DFT results

Calculations on the (010) surface of CrMoO4 (space group Cmmm) with r²SCAN yield a WF of 5.2 eV.
Calculations on quadruple perovskite SrCu3Sn4O12 with r2SCAN+U yield a G of 99 GPa and a Young's modulus E of 254 GPa.
Calculations on monoclinic Cs2GeSe3 (space group C2/m, #12) with r2SCAN+rVV10 yield an average volume per atom of 37 A^3/atom.
Calculations on the (0001) surface of β-Zr2N2S with r2SCAN+rVV10 yield an ionization energy of 6.8 eV.
With r²SCAN, we obtain for the (10-10) surface of TiP-type ZrP a WF of 4.0 eV.
With r²SCAN, we obtain for orthorhombic Sr2BeO3 (space group Cmce, #64) a calculated density of 4.85 g/cc, a decomposition energy (negative if stable) of 15 meV per atom and a cohesive energy of the solid of 5.62 eV per atom.
With HSE06, we obtain for spinel MgRh2O4 (space group Fd-3m, #227) a theoretical smallest valence-to-conduction band separation at the same k-point of 3.10 eV.
Calculations on tetragonal GaTiTaO6 (space group P42nm, #102) with r²SCAN yield an average volume per atom of 11 A^3/atom.